- Ni2B (dinickel boride) [I4/mcm], (211) surface plane: the study of adsorption in HSE06+D4 (starting from r²SCAN's structures) adsorption energy of carbon from HSE06 with the D4 dispersion correction 2.11 eV, energy of adsorption of CH3 from the D4-corrected HSE06 hybrid functional 0.00 eV, HSE06+D4 adsorption energy difference ΔE_C* − ΔE_CH3* 2.11 eV
- Ni2As [P-62m], (0001) surface plane: the study of adsorption in HSE06+D4 (starting from r²SCAN's structures) adsorption energy of carbon from HSE06 with the D4 dispersion correction 3.155 eV
- delta-dinickel silicide, (210) surface plane: the study of adsorption in HSE06+D4 (starting from r²SCAN's structures) adsorption energy of carbon from HSE06 with the D4 dispersion correction 2.89 eV, energy of adsorption of CH3 from the D4-corrected HSE06 hybrid functional 0.36 eV, HSE06+D4 adsorption energy difference ΔE_C* − ΔE_CH3* 2.53 eV
- CuGeAsTe [I2_12_12_1], (112) surface plane: the study of adsorption in HSE06+D4 (starting from r²SCAN+rVV10's structures) adsorption energy of carbon from HSE06 with the D4 dispersion correction 3.24 eV